| crystal | space group | case | method | result |
|---|---|---|---|---|
| BaNb2O6 | Pbam | Nb monovacancy | r2SCAN with HSE06 band edges | zero phonon line (electron capture at charge -1) 2.05 eV |
| SrSc2(SeO3)4 | P-1 | Cl on O's site, site 2i at 0.15 0.65 0.9 | r2SCAN with HSE06 band edges | zero phonon line (electron capture at charge +1) 2.82 eV; relaxation energy (electron capture at charge +1) 1.69 eV; mean phonon energy (electron capture at charge +1) 47 meV; lower bound on the Huang Rhys factor (electron capture at charge +1) 35.8; classical barrier to nonradiative capture (electron capture at charge +1) 0.19 eV; emission peak if radiative (electron capture at charge +1) 1.13 eV |